Computed values

* InTe (R3m), sheet, 2 layers: DFT-LDA (remark: doubtful) m_e* 0.11 m_e
* ordered CsPbI₂.₅Br₀.₅ (I4/mmm): PBE+D3(BJ) m_e* 0.17 m_e
* BaCa2As2 (Cmc21): GGA-PBEsol m_e* 0.34 m_e
* Sn₂PtSSe₅ (Cm), 2D form, layer count 1: PBE+D3(BJ) (remark: doubtful) m_e* 0.65 m_e
* KNaPdH₄ (I-4m2): GGA-PBEsol m_e* 0.61 m_e
* ordered Hf₀.₅Zr₀.₅S₁.₂₅Se₀.₇₅, 2D form: GGA-PBEsol m_e* 0.35 m_e
* ordered Ba₀.₅Sr₀.₅Zr₀.₅Ti₀.₅O₃ (F-43m): GGA-PBEsol m_e* 0.61 m_e
* ordered GeSe₀.₅Te₀.₅ (P2₁/m), 2D form, 2 ML: r2SCAN+rVV10 (remark: doubtful: the cells may differ in a second way, such as a distortion that only some of them made, so their differences needn't come from the stated change) m_e* 0.30 m_e
* Na₃Cl₂Br (P-6m2): GGA-PBE m_e* 0.39 m_e
* ordered Zr₀.₅Ti₀.₅SiO₄ (Pm): DFT-LDA (remark: doubtful) m_e* 2.46 m_e
* Sn₂GeSeTe₂ (P3m1): DFT-LDA (remark: doubtful: the gap is so narrow that the bands may be inverted) m_e* 0.11 m_e
* Rb₂KF₃ (C2/c): GGA-PBEsol m_e* 0.49 m_e
* ordered Si₀.₇₅Ge₂.₂₅N₄ (P1): DFT-LDA m_e* 0.34 m_e
* PbHfSi₃O₉ (P-6c2): r²SCAN m_e* 1.56 m_e
* 1T-HfS2 (P-3m1): PBE+D3(BJ) m_e* 0.55 m_e
* rhombohedral indium monoselenide, 2D form, layer count 1: PBE+D3(BJ) m_e* 0.18 m_e